{"formula": "calcium molybdenum nitride CaMoN2", "sg": "P63/mmc", "xc": "r²SCAN", "calculated E_g [eV]": 0.15}
{"formula": "MgCuO2", "sg": "Cmme", "xc": "HSE06", "electronic density of states near the Fermi level (within about 0.2 eV) [states/eV per atom]": 0.145}
{"formula": "PbSiO4", "sg": "Cmmm", "xc": "LDA", "calculated E_g [eV]": 0.24}
{"formula": "InSbS4", "sg": "P2/m", "case": "ε_[010] = -1.5%, uniaxial", "xc": "HSE06+D3", "calculated direct gap E_g,dir [eV]": 1.629, "energy relative to the unstrained structure [meV/atom]": 2.027, "uniaxial stress (+ tensile, − compressive) [GPa]": -1.803}
{"formula": "Hf2SiN", "sg": "P63/mmc", "xc": "r²SCAN", "remark": "without LO-TO splitting", "ω_max(Γ) [cm⁻¹]": 522}
{"formula": "Cs3KLi4O4", "sg": "P1", "xc": "SevenNet-l3i5 (machine-learned potential)", "remark": "without LO-TO splitting", "ω_max(Γ) [cm⁻¹]": 880}
{"formula": "Mg-Ru-In compound Mg2Ru3In", "sg": "Cmmm", "xc": "r²SCAN", "lowest zone-center optical phonon frequency (negative if imaginary) [cm⁻¹]": -115.1}
{"formula": "gold indium telluride AuInTe2", "sg": "I-42d", "xc": "HSEsol", "calculated E_g [eV]": 0.00}
{"formula": "Ga3P2As", "sg": "P3m1", "case": "ε_biax = -2.25% in the (0001) plane", "xc": "PBEsol", "remark": "without LO-TO splitting", "ω_max(Γ) [cm⁻¹]": 374}
{"formula": "Hg2I4BrCl", "sg": "P1", "xc": "HSEsol", "remark": "doubtful: it includes the strain energy of another functional's geometry", "HgI2Cl–HgI2Br mixing energy (P1 endmembers as reference) [meV/atom]": 0.247}
{"formula": "K2NaVO8", "sg": "I-42m", "xc": "HSE06", "calculated direct gap E_g,dir [eV]": 3.204}
{"formula": "Ti-Ta-W compound TiTaW2", "sg": "Pmmm", "xc": "EAM (force field)", "atomic volume [Å^3/atom]": 16.7}
{"formula": "TiZr2Al", "sg": "I4/mmm", "xc": "r²SCAN+SOC", "atomic volume [Å^3/atom]": 19.7}
{"formula": "ThSi2-type YSi2", "sg": "I41/amd", "case": "+1% biaxial strain in the (001) plane", "xc": "SCAN", "electronic density of states near the Fermi level (within about 0.2 eV) [states/eV per atom]": 0.435}
{"formula": "HgZn2SeTe2", "sg": "Imm2", "case": "ε_[010] = +0.5%, uniaxial", "xc": "Stillinger-Weber (force field)", "energy relative to the unstrained structure [meV/atom]": 0.121, "uniaxial stress (+ tensile, − compressive) [GPa]": 0.277}
{"formula": "V-Cr-Fe compound V4CrFe3", "sg": "C2", "xc": "PBEsol", "E_form [eV per atom]": -0.13}